Crystal  Symmetry  Theory  Result
monoclinic V₂SnCaO₈  C2/m  r2SCAN shifted to the HSE06 gap  n (E ∥ b, λ = 589 nm) 1.95; principal refractive index at 589 nm (10° from a) 1.95; principal refractive index at 589 nm (axis inclined 10° to c) 2.04
Ag3Sn4  C2/m  r2SCAN meta-GGA  DOS at EF 0.35 per eV per atom
hexagonal Zn₂Cu₃Si  P6₃/mmc  r2SCAN meta-GGA  V/N 12.8 Å^3/atom
Mo6Fe3NiN2  P21  r2SCAN meta-GGA  nearest-neighbour Mo–N distance 2.08 angstrom; nearest-neighbour spacing d(Fe–Fe) 2.46 angstrom; nearest-neighbour Fe–Ni distance 2.48 angstrom
Y3RuAl3Sn2  P-62m  r2SCAN meta-GGA  ε1 at 633 nm 9.6; ε″(633 nm) 18
trigonal Pu₂PdK₃O₉  P3̄m1  HSE06 hybrid DFT  calculated spin-resolved band gap (one channel) 2.97 eV
triclinic Nd₂CuS₂O₁₄Te₂  P1̄  r2SCAN meta-GGA  stiffness matrix element C24 -1.5 GPa; stiffness matrix element C25 -7.3 GPa; stiffness matrix element C26 0.3 GPa; stiffness matrix element C34 1.5 GPa; stiffness matrix element C35 -5.7 GPa; stiffness matrix element C36 13.5 GPa
cubic Au₃Y₂La₂  I2₁3  r2SCAN meta-GGA  unscreened intraband plasma energy 1.56 eV; position of the lowest plasmon resonance 11.86 eV; plasmonic quality factor −ε1/ε2 at 633 nm 0.76; solar absorptance αs (opaque) 36 %; luminous transmittance of a 10 nm thick film 34 %; ⟨ε2^inter⟩ (800–2500 nm) 47
monoclinic HgPb₂O₂IBr  Cm  r2SCAN + SOC  valence-band spin splitting 140 meV; spin-splitting parameter α of the valence band 0.84 eV Å; energy separation of the spin-split conduction bands 27 meV
triclinic C₁₄H₁₆O  P1̄  r2SCAN+rVV10  nearest-neighbour C–H distance 1.08 angstrom; nearest-neighbour C–O distance 1.23 angstrom; nearest-neighbour spacing d(C–C) 1.38 angstrom
Ca5InGa2  I4/mcm  r2SCAN meta-GGA  unscreened intraband plasma energy 2.27 eV; minimum unscreened plasma energy over polarizations 2.12 eV; position of the lowest plasmon resonance 10.88 eV; plasmonic quality factor −ε1/ε2 at 633 nm 0.23; solar absorptance αs (opaque) 44 %; luminous transmittance of a 10 nm thick film 29 %
triclinic Co₂GeO₃  P1̄  r2SCAN+U  effective hole mass 21° away from the [111̄] direction 0.93 mₑ; effective hole mass 21° away from the [011] direction 2.1 mₑ; effective hole mass 7° away from the [101] direction 4.5 mₑ
orthorhombic PdPbO₂  Imma  r2SCAN meta-GGA  Pb-site Vzz -24.3 ×10²¹ V/m²; asymmetry parameter η of the Pb EFG tensor 0.65; O-site Vzz 6.20 ×10²¹ V/m²; asymmetry parameter η of the O EFG tensor 0.87; size of the O NMR quadrupolar coupling CQ 3.84 MHz; frequency of the uppermost O NQR line 1.04 MHz
monoclinic GaAuBa₂P  P2₁/m  r2SCAN+rVV10  barium 5p occupation number per atom 6.0; normalized first moment of the occupied Ba 5p projected density of states about EF -14.15 eV; gold 5d occupation number per atom 9.7; normalized first moment of the occupied Au 5d projected density of states about EF -4.87 eV; gallium 4s occupation number per atom 1.5; normalized first moment of the occupied Ga 4s projected density of states about EF -6.46 eV
orthorhombic InLa₃Se₆  Cmc2₁  r2SCAN + SOC  r2SCAN band gap with spin-orbit coupling 2.05 eV
orthorhombic Pd₅Mg  Cmmm  r2SCAN meta-GGA  reflectivity (450 nm) 61 %; reflectivity (550 nm) 64 %; reflectivity (633 nm) 68 %; reflectivity (650 nm) 68 %